{"compound": "Ir₃Pb₂Se₂", "space_group": "R3̄m, No. 166", "method": "DFT-r2SCAN", "bulk modulus [GPa]": 94}
{"compound": "HfW", "space_group": "Pm3̄m, No. 221", "method": "DFT (LDA)", "density of states within about 0.2 eV of the Fermi level [states/eV per atom]": 1.487, "mean Fermi velocity [10⁵ m/s]": 5.264}
{"compound": "Ge₃O₈Sn", "space_group": "Immm, No. 71", "system": "-1.2% uniaxial strain parallel to [010]", "method": "DFT-PBEsol", "volume [Å³/atom]": 10}
{"compound": "Nb2RuFe", "space_group": "P4/mmm", "method": "MACE-MPA-0 (machine-learned potential)", "volume [Å³/atom]": 15}
{"compound": "MgO₂Zn", "space_group": "Pmm2, No. 25", "system": "Pmm2 ordered phase", "method": "DFT-r2SCAN", "volume [Å³/atom]": 12}
{"compound": "Ge₂Si₃", "space_group": "C2/m, No. 12", "method": "DFT-PBEsol", "hole mass (harmonic mean over directions) [m_e]": 0.164}
{"compound": "cubic perovskite GeO₃Pb", "method": "DFT-PBEsol", "lattice constant a [Å]": 3.841, "density [g/cm³]": 9.604, "mean distance to the nearest neighbour [Å]": 2.080, "expt.": "GeO3Pb (phase not stated): density = 6.54 g/cm³ (single crystal)"}
{"compound": "Cd₂S₂SeZn", "space_group": "Imm2, No. 44", "method": "DFT-PBE", "remark": "doubtful: it includes the strain energy of another functional's geometry", "formation energy [eV/atom]": -0.7}
{"compound": "As₂Ga₇P₅", "space_group": "R3m, No. 160", "system": "+1.5% equibiaxial strain in (101̄0)", "method": "revPBE+D3", "computed band gap [eV]": 0.9}
{"compound": "CNTaW", "space_group": "Pm, No. 6", "system": "+1.5% equibiaxial strain in (001)", "method": "SevenNet-0 (machine-learned potential)", "volume [Å³/atom]": 11}
{"compound": "Na3AlCSe", "space_group": "Ima2", "system": "-1% biaxial strain in the (001) plane", "method": "DFT-PBEsol", "longest distance from Se to its first shell of neighbours [Å]": 3.214, "strain normal to the (001) plane [%]": 0.891}
{"compound": "Cd5HgS2Se4", "space_group": "P3m1", "system": "+2.4% biaxial strain in the (0001) plane", "method": "DFT-PBE", "volume [Å³/atom]": 30}
{"compound": "CaHfLi₂Sn₄", "space_group": "P4/mmm, No. 123", "method": "rev-vdW-DF2", "bulk modulus [GPa]": 47}
{"compound": "AlInPSb", "space_group": "R3m, No. 160", "system": "+2% biaxial strain in (0001), no Poisson relaxation", "method": "r2SCAN+D3(BJ)", "energy relative to the unstrained cell [meV/atom]": 9.781, "mean in-plane stress, positive in tension [GPa]": 2.821}
{"compound": "ScInN2", "space_group": "Cmmm", "method": "DFT-PBEsol", "computed band gap [eV]": 1.0}
{"compound": "MoO₉TeW", "space_group": "P3̄m1, No. 164", "system": "P3̄m1 site ordering, fraction of unlike pairs = 0%", "method": "DFT-PBEsol", "formation energy [eV/atom]": -1.7}
{"compound": "Al₅Nb", "space_group": "P6₃22, No. 182", "method": "WC", "remark": "doubtful", "density of states within about 0.4 eV of the Fermi level [states/eV per atom]": 0.501}
{"compound": "HfO₄Sn", "space_group": "P4̄2₁m, No. 113", "method": "DFT-PBEsol", "volume [Å³/atom]": 12}
{"compound": "Ga₂SSe", "space_group": "Pmn2₁, No. 31", "method": "DFT-PBE", "density [g/cm³]": 4.077, "mean distance to the nearest neighbour [Å]": 2.383, "lattice constant a [Å]": 3.795, "lattice constant b [Å]": 5.789, "lattice constant c [Å]": 9.286, "mean distance from the Ga site to its 4 nearest neighbours [Å]": 2.438}
{"compound": "Mo₃Se₂Te₆W", "space_group": "P3m1, No. 156", "system": "+1.5% uniaxial strain parallel to [11̄00]", "method": "rev-vdW-DF2", "lattice constant a [Å]": 3.513, "lattice constant c [Å]": 27.52, "density [g/cm³]": 7.950, "mean distance to the nearest neighbour [Å]": 2.674, "shortest distance from Te to its first shell of neighbours [Å]": 2.720, "longest distance from Te to its first shell of neighbours [Å]": 2.742}
{"compound": "In₂SSe", "system": "two-dimensional crystal", "method": "WC", "remark": "doubtful", "ionization energy [eV]": 5.6}
{"compound": "CoAg", "space_group": "P-6m2", "system": "-1.2% uniaxial strain along [11-20]", "method": "DFT (LDA)", "lattice constant a [Å]": 2.646, "lattice constant c [Å]": 4.401, "density [g/cm³]": 10.48, "mean distance to the nearest neighbour [Å]": 2.610, "shortest distance from Co to its first shell of neighbours [Å]": 2.610, "longest distance from Co to its first shell of neighbours [Å]": 2.678}
{"compound": "BiLa₂O₆Ti", "space_group": "P4/mmm, No. 123", "method": "DFT (LDA)", "volume [Å³/atom]": 14}
{"compound": "C₄HfZr₃", "space_group": "C2/m, No. 12", "method": "RPBE", "density of states within about 0.2 eV of the Fermi level [states/eV per atom]": 0.147}
{"compound": "Be₂CoNi", "space_group": "Fm3̄m, No. 225", "method": "DFT-PBE", "density of states within about 0.2 eV of the Fermi level [states/eV per atom]": 0.363, "mean Fermi velocity [10⁵ m/s]": 5.051}
{"compound": "CsYHgSe3", "space_group": "Cmcm", "system": "+2% biaxial strain in the (001) plane", "method": "TASK", "hole mass (harmonic mean over directions) [m_e]": 0.606}
{"compound": "HfO₈TiZr₂", "space_group": "I4̄, No. 82", "system": "+1% uniaxial strain parallel to [001]", "method": "revTPSS", "mean electron effective mass [m_e]": 2.77}
{"compound": "Li2ZrMoO6", "space_group": "R3", "method": "DFT-PBE", "lowest optical phonon at the zone centre (negative if imaginary) [cm⁻¹]": 146.0, "mean electronic relative permittivity": 5.518, "long-wavelength refractive index (mean over directions)": 2.349, "birefringence (extraordinary less ordinary index)": -0.015}
{"compound": "Lu₂O₂Se", "space_group": "P3̄m1, No. 164", "method": "rSCAN", "volume [Å³/atom]": 16}
{"compound": "half-Heusler TiCoSb", "space_group": "F-43m", "system": "-2.4% uniaxial strain along [110]", "method": "DFT-PBEsol", "volume [Å³/atom]": 16}
{"compound": "Al₂GaInO₆", "space_group": "Cm, No. 8", "method": "optB88-vdW", "computed smallest direct gap [eV]": 2.297}
{"compound": "GaIn₂Sb₃", "space_group": "P3m1, No. 156", "method": "WC", "density of states within about 0.2 eV of the Fermi level [states/eV per atom]": 0.043}